Calculated properties

G0W0@ωB97X-D3(BJ)//ωB97X-D3(BJ) gives gaseous AlHMe2 (name: hydridodimethylaluminium (DMAH)) an E<sub>B</sub> of occupied level 1 (numbered from the HOMO, degenerate levels grouped) of 10.3 eV.
hybrid DFT (HSE06) predicts that the polar Pca2₁ phase of Hf<sub>0.5</sub>Zr<sub>0.5</sub>O<sub>2</sub> with 6.25 cat.% Sr and 6.25 cat.% W (stress-free, Hf<sub>14</sub>Zr<sub>14</sub>Sr<sub>2</sub>W<sub>2</sub>O<sub>64</sub> SQS supercell, one configuration) (remark: not checked against measurements) has a K<sub>VRH</sub> of 163 GPa and an isotropic aggregate shear modulus, (G<sub>V</sub> + G<sub>R</sub>)/2 of 92 GPa.
r2SCAN with HSE06 band edges predicts that Pt<sub>Li</sub> in LiNbO3-type LiTaO<sub>3</sub> (remark: such peaks were too low in GaN) has a PL peak position for radiative hole capture by the -1 charge state of 2.12 eV.
r2SCAN+rVV10//rev-vdW-DF2 predicts that the surface step Ir(acac)3* → Ir(CH<sub>3</sub>C(O)CC(CH<sub>3</sub>)O)(acac)2* + H* on a slab of Ir(211) carrying 5.5 preadsorbed O atoms per nm² (1.82 nm² cell, acac: acetylacetonate) (remark: the same calculation in rev-vdW-DF2 missed its lab check on clean surfaces' barriers; the layer rearranges into a higher form than its reference, and a lower one may exist; the search may have missed a lower arrangement of the layer) has a reaction barrier measured from the adsorbed reactant of 1.23 eV and a ΔΔE_TS (covered − clean, each vs. gas phase) of 1.96 eV.
HSE06 on r2SCAN geometries predicts that a Zn atom (bonded to 4 O; 2.46 Å from the defect) at interstitial H (charge -1; as a hydroxyl; nearest metals Zn at 2.5 Å, Zn at 2.5 Å, Zn at 2.5 Å, Zn at 2.6 Å and Zn at 3.1 Å) in indium zinc oxide (amorphous, 1 In per 5 Zn) (remark: such values missed their lab check; a learned potential made the glass; it may ionize in a larger cell; metals trap two of the electrons, and in HSE06 such forms are almost never as stable as charge +1) has a ⁶⁷Zn quadrupolar coupling constant C_Q of 14.3 MHz.
CCSD(T)//ωB97X-D3(BJ) gives gaseous GeMe3(O2CH) (name: (formato)trimethylgermane) (remark: not checked against measurements) a VIE of 10.43 eV and an adiabatic ionization energy (AIE) of 9.23 eV.
r2SCAN ΔSCF predicts that the metal atom (of those within 4 Å) whose 1s level changes most at an O vacancy (charge +2) in indium gallium oxide (amorphous, 2 In per 1 Ga) (remark: not checked against measurements; a learned potential made the glass; some sites include a lasting rearrangement of the glass) has a dispersion (1 s.d.) of indium 3d core-level shifts among the 21 such sites occupied by indium of 0.35 eV.
DD-r2SCAN gives interstitial Au in α-Al2O3 (R-3c) (in its lowest form at each charge) (remark: a doubtful state; not checked against measurements) a relaxation volume ΔV<sub>rel</sub> of the -1 charge state, Fermi energy at the valence band edge of 26.0 Å3, a defect relaxation volume in charge state -1 at E<sub>F</sub> = E<sub>CBM</sub> of 18.0 Å3, a change in formation energy per unit tensile biaxial strain in the (001) plane for charge state -1 with the Fermi level at the valence band maximum of -737 meV/%, a dE_f/dε for uniaxial stress ∥ [100] (ε > 0 in tension, q = -1, E<sub>F</sub> = E<sub>VBM</sub>, min. over orientations) of -350 meV/% and a maximum strain derivative of the defect formation energy over orientations, uniaxial tension along [100], charge state -1, Fermi level at the VBM of -193 meV/%.
a mean-field microkinetic model on optB88-vdW//rev-vdW-DF2 (worse than guessing on published processes) gives thermal ALD of NiSi on Ni/Si-terminated NiSi(010) (axes b < a < c) from NiCp2, then SiH4 (doses: 10 Pa for 2 s then 100 Pa for 10 s, with 5 s purges) (remark: this model missed its lab check; growth from the precursor alone may be false; the model has no sink for the precursor's carbon, so any that stays limits growth; no growth of NiSi, with solid SiC favoured; that may be false, as this functional puts deposition too far uphill; a gap in growth may be false, as a full layer can jam in the model) a net Ni GPC at 300 °C of 0.00 atoms/nm², a net Si GPC at 300 °C of 0.0073 atoms/nm², a net Ni GPC at 400 °C of 0.087 atoms/nm² and a net Si GPC at 400 °C of 0.17 atoms/nm².
rev-vdW-DF2//r2SCAN+rVV10 predicts that the reaction O-H* + La(iPrCp)3 → O-La(iPrCp)2* + iPrCpH (first ligand exchange) on α-cristobalite SiO<sub>2</sub>(101) at a hydroxyl coverage of 4.9 nm⁻² (one OH per silanol Si) (calculated in a cell of 1.63 square nanometers) (remark: not checked against measurements) has a reactant adsorption energy (negative if bound) of -1.58 eV, an E<sub>rxn</sub> (non-interacting reactants to non-interacting products) of -0.35 eV, an energy of reaction ΔE<sub>r</sub> at the most favourable site studied (reactants and products both separated) of -1.02 eV, an E(adsorbed products before desorption) − E(separated reactants) of -1.51 eV and a desorption energy E<sub>des</sub> of the gaseous product of 1.16 eV.
transition-state theory on rev-vdW-DF2//r2SCAN+rVV10 predicts that the etch step (*Ge)2(*GeH)GeCl + HCl(g) → (*Ge)2GeCl2 + *GeH2 (HCl breaking the Ge-Ge dimer bond) on Ge(100)-(2×1), with one H on each dimer atom (1.28 nm² cell) (remark: r2SCAN+rVV10 missed its lab check on barriers) has a log₁₀[r(1 Torr, 25 °C)/s⁻¹] for reaction from the gas phase (r per free site) of -14.7, a log₁₀[r(1 Torr, 250 °C)/s⁻¹] for reaction from the gas phase (r per free site) of -7.1, a log₁₀[r(1 Torr, 600 °C)/s⁻¹] for reaction from the gas phase (r per free site) of -2.9, a log₁₀[k(25 °C)/s⁻¹] for reaction from the adsorbed complex of -9.6, a log₁₀[k(250 °C)/s⁻¹] for reaction from the adsorbed complex of -0.2 and a log₁₀[k(600 °C)/s⁻¹] for reaction from the adsorbed complex of 4.8.
DFT (r2SCAN) gives vanadium replacing Pb in Pb<sub>2</sub>ZrTiO<sub>6</sub> (No. 160) (Wyckoff 3a site, 9-fold coordinated by O, mean neighbour distance 2.77 Å) a net atomic charge of V from Bader analysis, defect charge state +3 of 2.26 e, a net atomic charge of V from Bader analysis, defect charge state +1 of 1.86 e, a net atomic charge of V from Bader analysis, defect charge state 0 of 1.52 e and a net atomic charge of V from Bader analysis, defect charge state -2 of 1.16 e.
DFT (r2SCAN) gives an N dangling bond (backed by two Si) with Se in place of the N near the interface of SiO2 on Si3N4 (d<sub>int</sub> = 4.4 Å (in a-Si<sub>3</sub>N<sub>4</sub>, from interface #1)) (remark: one site in one model; not checked against measurements) a passivation reaction energy (negative if exothermic) exchanging atoms with trigonal Se and N2 molecules (Fermi level at mid-gap of amorphous Si3N4) of 0.33 eV.
DFT (r2SCAN) predicts that C_O + H near the interface of amorphous HfO<sub>2</sub> on amorphous InGa<sub>3</sub>Zn<sub>2</sub>O<sub>8</sub> (d<sub>int</sub> = 0.1 Å (in a-HfO<sub>2</sub>, from interface #1)) (remark: one site in one model; includes a wider rearrangement of the stack; the passivant doesn't stay bonded at the defect; not checked against measurements) has a dissociation energy for release of a free H atom, E<sub>F</sub> = E<sub>VBM</sub> of a-InGa<sub>3</sub>Zn<sub>2</sub>O<sub>8</sub> of 4.11 eV, an E<sub>bind</sub> of H (isolated-atom reference, positive = stable against loss of the atom), E<sub>F</sub> at mid-gap of amorphous InGa<sub>3</sub>Zn<sub>2</sub>O<sub>8</sub> of 3.25 eV and a H binding energy with E<sub>F</sub> at the conduction band edge of a-InGa<sub>3</sub>Zn<sub>2</sub>O<sub>8</sub> (free-atom reference, positive = bound) of 2.40 eV.
rev-vdW-DF2 gives the reaction SiHCl3* → SiCl3* + H* on Si-terminated TaSi2(10-12) precovered with 7.9 CH3 per nm² (1.53 nm² cell) (remark: the layer has a lower arrangement that the search missed; the surface itself rearranges; the barrier may be too low, as DFT didn't follow the whole path) a TS Si···H distance (bond cleavage) of 2.10 Å, an absolute value of the transition-state imaginary frequency, frozen slab of 714 cm^-1, a net Bader charge on the adsorbate in the activated complex of -0.59 e and a ZPE difference between transition state and initial state of -0.15 eV.
B2GP-PLYP-D3(BJ)//ωB97X-D3(BJ) gives the gas-phase dissociative ionization e⁻ + Ge(NH2)(dmamp) → Ge(NH2) + dmamp⁺ (rearranged) + 2 e⁻ (dmamp: 1-dimethylamino-2-methyl-2-propoxo) (remark: not checked against measurements) a 0 K thermochemical limit for the reaction of 8.86 eV.
HISS predicts that O interstitial defect in a low-density amorphous InGaZnO<sub>4</sub> network (4.75 g cm⁻³) (at a site where it rests at charge 0 as a peroxide ion, with O bonded to Ga at 1.91 Å, In at 2.21 Å, and O bonded to Zn at 2.06 Å, In at 2.22 Å, Fermi level at the conduction band minimum, against ½O2) (remark: a learned potential made the glass; not checked against measurements, and a related check on crystals missed; one site in one model; a lower form exists) has a defect formation energy, q = 0 of 0.74 eV.
ωB97M-V//r2SCAN+rVV10 gives the ligand transfer F* + Ga(CH3)3 → CH3* + GaF(CH3)2, which hands CH3 to a top Al atom (originally bonded to 6 F) on α-AlF3(01-12) at its sixfold site (1.92 nm² cell) (remark: r2SCAN+rVV10 missed its lab check on barriers; a higher saddle may lie on the way; a more strongly bound state lies off this path; the barrier may be largely the molecule's release from another site; the saddle may be that of another motion) an overall activation barrier including product desorption (maximum energy increase from any state to a subsequent one) of 2.29 eV.
HSE06 ΔSCF on r2SCAN+rVV10 geometries predicts that a surface Zn atom (bonded to 3 O; 1.5 Å below the adsorbate-free surface's top heavy atom) beside reacted AlMe3 (split into C2H6Al (on O) and CH3 (on Zn)) on hydroxyl-covered wurtzite-type ZnO(0001) bearing 5.6 bridge-bonded OH groups per square nanometer (adsorption density 0.92 nm⁻²) (remark: its lab check passed, but had no case like this; the slab has an unscreened polarization field; the slab's own field lowers the top's lines by roughly 0.2 eV against the substrate's; its calibration, in a metal, may not carry over; other products may be lower) has an E<sub>B</sub>(Zn 2p3/2) (adsorbate-free surface E<sub>vac</sub> = 0, calibrated to one experimental line) of 1024.74 eV.
DFT (r2SCAN) predicts that C on O's site with added F near the interface of amorphous HfO2 on amorphous In2O3 (6.4 Å into the amorphous In2O3 from interface 1) (remark: one site in one model; includes a wider rearrangement of the stack; a lower state of another sort isn't counted; an unsure charge correction; its depth differs with its charge; not checked against measurements) has a defect passivation energy, F<sub>2</sub> molecule reference, mid-gap Fermi level of amorphous In<sub>2</sub>O<sub>3</sub> (negative = energy released) of -2.90 eV and a reaction energy of passivation by HF with release of 1/2 H<sub>2</sub>, Fermi level at midgap of amorphous In<sub>2</sub>O<sub>3</sub> (negative = exothermic) of -0.09 eV.
optB88-vdW//rev-vdW-DF2 gives the reaction 5 Ti(CH3)Cl3(g) + 18 SiH3N(CH3)2(g) → Ti5Si3(s) + 18 CH3NCH2(g) + 15 SiH3Cl(g) + 11 H2(g) + 5 CH4(g) (remark: this method missed its lab check, putting depositions too far uphill) a ΔE<sub>elec</sub> of reaction of 24.27 eV, a Gibbs reaction energy at 200 °C, all gases at 1 bar each of 5.38 eV, a Gibbs reaction energy at 300 °C, all gases at 1 bar each of 2.08 eV and a Gibbs reaction energy at 400 °C, all gases at 1 bar each of -1.25 eV.
LAK ΔSCF on r2SCAN geometries predicts that an O atom (bonded to 1 Ti at 1.98 Å and 2 Hf at 2.02 to 2.06 Å; 4.1 Å from the defect's centre; 2.0 Å into the amorphous HfO2 from the electrode's outer plane) at O on C's site (2.0 Å into the electrode from the electrode's outer plane) in a stack of Ti<sub>3</sub>AlC(001)/amorphous HfO<sub>2</sub>/Ti<sub>3</sub>AlC(001) (remark: atoms' shifts narrowly missed their lab check; one small model of the interface; the stack's own moments are left out; the oxide's binding energies are probably too high) has an O 1s BE (vs. E<sub>F</sub>, calibrated to one measured line) of 530.86 eV.
RPBE predicts that an In dangling bond (backed by two P and one O) near the interface of Al2O3 on In-terminated InP(001) (0.5 Å into the InP from interface 1, the upper cation-terminated (001) face of InP against Al2O3, total charge 0, reaction: In• + HCl → In-Cl + H) (remark: one path at one site in one model; the released atom ends up bonded, not free; a higher saddle may be missing; not checked against measurements) has an energy at the top of the minimum-energy path relative to the unreacted neutral dangling bond and isolated HCl of 1.11 eV.
r2SCAN+rVV10 predicts that Ti adatom on a freestanding TiS<sub>3</sub> monolayer (remark: depends on the cell's size; the same atoms are lower as another defect; not checked against measurements) has a binding energy of the free neutral atom to the sheet (positive if bound) of 5.63 eV.
HISS predicts that an O vacancy with added 2 F near the interface of SiO2 on Si0.5Ge0.5(001) strained to Si (depth in Si<sub>0.5</sub>Ge<sub>0.5</sub> = 0.3 Å, relative to interface 1) (remark: one site in one model; shallow levels aren't counted) has a stable charge state across the Si<sub>0.5</sub>Ge<sub>0.5</sub> band gap of 0.00 e.
hybrid DFT (HSE06) predicts that the (Ta<sub>Hf</sub> + Y<sub>Hf</sub>) complex in monoclinic HfO<sub>2</sub> (lowest-energy configuration for each charge state) (remark: the supercell may bias an open shell's anisotropy; not checked against measurements) has a variation in defect formation energy with Fermi level at the top of the valence band, charge state -1, isotropic volume change of -1.5% of 108 meV, a variation in defect formation energy with Fermi level at the top of the valence band, charge state -1, isotropic volume change of +1.5% of -94 meV, a formation enthalpy change of the defect in charge state -1 with -2% equibiaxial strain in the (001) plane, Fermi energy at the valence-band edge of 248 meV, a formation enthalpy change of the defect in charge state -1 with +2% equibiaxial strain in the (001) plane, Fermi energy at the valence-band edge of -222 meV, a change in defect formation energy at -1% strain under uniaxial stress along [100], charge state -1, Fermi level at the VBM of 72 meV and a change in defect formation energy at +1% strain under uniaxial stress along [100], charge state -1, Fermi level at the VBM of -74 meV.
r2SCAN+rVV10//rev-vdW-DF2 predicts that the reaction Rh(CH2CHCHCH2)(Cp)* → Rh(CH2CHCHCH)(Cp)* + H* on Rh(111) precovered with 1.9 (Cp) per nm² (1.57 nm² of surface per periodic cell) (remark: the same calculation in rev-vdW-DF2 missed its lab check on clean surfaces' barriers; the slab's lower magnetic state isn't used) has a saddle-point energy with respect to the gaseous reactant of -1.52 eV.
hybrid DFT (HSE06) predicts that tetragonal (P42/nmc) HfO<sub>2</sub> doped with Mg on 3.12% of the cation sites, with compensating vacancies on 1.56% and uncompensated vacancies on 3.12% of the O sites (stress-free, Hf<sub>31</sub>MgO<sub>61</sub> SQS supercell, one configuration) (remark: not checked against measurements; the tetragonal cell is distorted, and is tetragonal only on average) has a calculated E<sub>gap</sub> (counting any defect levels) of 2.32 eV.
PBEsol on HSE06 geometries predicts that the (Ca<sub>Al</sub> + O<sub>N</sub>) complex in wurtzite AlN (charge +1, spin 1/2, about C1 symmetry, nucleus: Al with 4 N at 1.85 to 1.90 Å, 1.9 Å from the atom with the most spin) has a ²⁷Al nuclear quadrupole coupling constant (NQCC) of 4.66 MHz and a net spin within the atom's Voronoi cell of -0.002 electrons.
RPBE on r2SCAN geometries predicts that Ti diffusing by the vacancy mechanism in NbSi<sub>2</sub> (No. 180) (occupying the Nb lattice site, associated with a missing Nb atom) (remark: not checked against measurements; an upper bound; activation energies built on it missed their lab check) has a migration energy along [001] of 4.52 eV, an upper bound on the 3D migration barrier of 4.81 eV and an E<sub>saddle</sub>,max (solute hops) − E<sub>min</sub> (solute–vacancy pair) of 3.97 eV.
DFT (PBEsol) gives the band of the rock of CH3 bonded to C (mixed with the bend of CH bonded to two C and three Mo; bend of CH bonded to two C, Mo and Pt; one mode per cell) at the reacting site after the step Pt(MeCp)Me3 → Pt(MeCp)Me2* + Me* on bare Mo(110) (1.1 nm² cell) (remark: such values missed their lab check in r2SCAN+rVV10; other bonds also changed, which the equation doesn't show; the product may have lower forms) a band position (harmonic approximation) of 982 cm^-1.
PBEsol ΔSCF on HSE06 geometries predicts that a Zn atom (bonded to 2 O at 1.95 to 1.97 Å and 1 Ga at 2.40 Å; 1.6 Å from the defect's centre; 0.6 Å into the amorphous InGaZn4O7 from the interface) at an O vacancy (charge 0; 2.0 Å into the amorphous InGaZn4O7 from the interface) in a stack of amorphous HfO2 on amorphous InGaZn4O7 (remark: atoms' shifts narrowly missed their lab check; one small model of the interface; includes a wider rearrangement of the stack; atoms move off their sites) has a Zn 2p core-electron binding energy shift (ΔCEBE), zeroed at the interior average of the amorphous InGaZn<sub>4</sub>O<sub>7</sub> film without the defect of 0.21 eV, a Zn 2p core-level shift in the initial-state approximation, relative to the average for atoms inside the amorphous InGaZn<sub>4</sub>O<sub>7</sub> in the absence of the defect of 0.83 eV and a final-state term in ΔE<sub>B</sub>(Zn 2p), taking the interior mean of the defect-free amorphous InGaZn<sub>4</sub>O<sub>7</sub> as zero of -0.62 eV.